Simulation summary

r2SCAN predicts that KGaH2 [Pnma, #62] has a hole effective mass along [010] of 0.10 m_e, an effective hole mass along the crystallographic c axis of 13 m_e and a hole effective mass along [100] of 16 m_e.
r2SCAN+rVV10 gives PtTeS [C2/m, #12] a σ_abs/V for a small spherical nanoparticle in water at λ = 400–700 nm of 11 μm²/μm³ and a σ_abs/V for a small spherical nanoparticle in water at λ = 700–1350 nm of 3.6 μm²/μm³.
r2SCAN predicts that YMnFeSi2 [I-4m2, #119] has a heat of formation of -0.61 eV atom⁻¹.
r2SCAN gives V5W2Mo4 [C2/m] a second-order elastic constant C46 of -5.1 GPa.